Calculated properties

At the LDA level, cubic YSc3S4 (space group Pm-3m, No. 221) (remark: doubtful: it includes the strain energy of another functional's geometry) shows an E_mix (ref. ScS and YS, both Fm-3m) of 38.03 meV atom⁻¹.